crystal  space group  theory  result
K₄Ti₄OBr₁₂  C2/m  r2SCAN+U+rVV10  electron effective mass me* at 3° from a 20 m_0; electron effective mass me* along the b direction 23 m_0
NaCuC₂  P4/mmm  r2SCAN  in-plane (ab) electron effective mass 0.50 m_0; conduction-band effective mass along c 0.22 m_0
Tb(NO3)3  P21/c  r2SCAN+rVV10  electron effective mass me* along the b direction 2.5 m_0; electron effective mass at 3° from the c axis 3.3 m_0; electron mass in a direction 3° away from the perpendicular to the b–c plane 12 m_0
C8H6CrO4  P-1  r2SCAN+rVV10  conduction-band effective mass at 11° to the b direction 13 m_0; electron effective mass me* at 12° from a 33 m_0
LiYSeS  R3m  r2SCAN  in-plane (ab) electron effective mass 0.45 m_0; conduction-band effective mass along c 0.57 m_0
Na₂PbNpCl₈  P2/m  r2SCAN+rVV10  me* (21° from [101]) 26 m_0
Th(AsO4)Br  C2/m  r2SCAN  electron effective mass me* along the b direction 1.8 m_0; electron effective mass at 4° from the c axis 1.8 m_0; electron mass in a direction 4° away from the perpendicular to the b–c plane 9.6 m_0
K3Y2AcO6  C2/m  r2SCAN  conduction-band effective mass along c 0.58 m_0; electron effective mass me* along the b direction 0.60 m_0; me* (⊥ bc) 0.86 m_0
ordered Sr₀.₈Ca₀.₂H₂  R3̄m  r2SCAN  in-plane (ab) electron effective mass 0.52 m_0; conduction-band effective mass along c 0.55 m_0
K2Ac2Zr3O10  I4/mmm  r2SCAN  in-plane (ab) electron effective mass 0.39 m_0
CsDyS₂  P6₃/mmc  r2SCAN+rVV10  in-plane (ab) electron effective mass 0.47 m_0; conduction-band effective mass along c 0.55 m_0
Hf2TeSe3  P-3m1  r2SCAN+rVV10  in-plane (ab) electron effective mass 0.30 m_0; conduction-band effective mass along c 0.72 m_0
LiAsO3  C2/c  r2SCAN  electron effective mass at 6° from the c axis 0.47 m_0; electron effective mass me* along the b direction 0.62 m_0; electron mass in a direction 6° away from the perpendicular to the b–c plane 0.66 m_0
Na₃Sr₂EuSb₂As  Amm2  r2SCAN+rVV10  electron effective mass along [100] 0.11 m_0; electron effective mass me* along the b direction 1.2 m_0; conduction-band effective mass along c 1.2 m_0
K₂RuBr₂F₄  C2/m  r2SCAN  electron effective mass along a direction 20° from the reciprocal axis c* 8.0 m_0; electron effective mass me* along the b direction 16 m_0; conduction-band effective mass along the [101̄] axis 41 m_0
KCrSnS₄  Pm  r2SCAN  electron effective mass along [100] 0.41 m_0; electron effective mass me* along the b direction 0.60 m_0; out-of-plane (⊥ ab) electron effective mass m* 4.7 m_0